First-principles data

When Ni2MnS4 in No. 74 is calculated with r2SCAN, the modulus of rigidity is 43.6 GPa, the Young's modulus (Y) is 111 GPa, the Poisson's ratio is 0.28, the crystal density is 4.48 g/cm3, the incompressibility K is 82.6 GPa and the universal anisotropic index is 0.07. We ran r2SCAN on Y2Be2GeO7 in P-421m and found that its modulus of rigidity is 88.2 GPa, its Young's modulus (Y) is 225 GPa, its Poisson's ratio is 0.27, its crystal density is 4.83 g/cm3, its incompressibility K is 165 GPa and its universal anisotropic index is 0.11. When LaY2In2 in No. 127 is calculated with r2SCAN, the modulus of rigidity is 28.4 GPa, the Young's modulus (Y) is 72.0 GPa, the Poisson's ratio is 0.27, the crystal density is 6.07 g/cm3, the incompressibility K is 52.0 GPa and the universal anisotropic index is 0.14. We ran r2SCAN on V6CrPt in No. 38 and found that its modulus of rigidity is 75.8 GPa, its Young's modulus (Y) is 199 GPa, its Poisson's ratio is 0.31, its crystal density is 8.66 g/cm3, its incompressibility K is 178 GPa and its universal anisotropic index is 0.13. When CoCu in P3m1 is calculated with r2SCAN, the modulus of rigidity is 75.6 GPa, the Young's modulus (Y) is 200 GPa, the Poisson's ratio is 0.32, the crystal density is 9.15 g/cm3, the incompressibility K is 185 GPa and the universal anisotropic index is 0.92. We ran r2SCAN on ErBO3 in No. 15 and found that its modulus of rigidity is 110 GPa, its Young's modulus (Y) is 276 GPa, its Poisson's ratio is 0.26, its crystal density is 7.10 g/cm3, its incompressibility K is 186 GPa and its universal anisotropic index is 0.22. We ran r2SCAN+rVV10 on Al2S3 in No. 36 and found that its modulus of rigidity is 25.7 GPa, its Young's modulus (Y) is 64.8 GPa, its Poisson's ratio is 0.26, its crystal density is 2.55 g/cm3, its incompressibility K is 35.2 GPa and its universal anisotropic index is 4.5. In experiments on Al2S3 (wurtzite, P63mc), the density is 2.55 g/cm³. When MgTaF6 in P-1 is calculated with r2SCAN, the modulus of rigidity is 27.3 GPa, the Young's modulus (Y) is 53.4 GPa, the Poisson's ratio is -0.02, the crystal density is 4.75 g/cm3, the incompressibility K is 12.2 GPa and the universal anisotropic index is 3.7.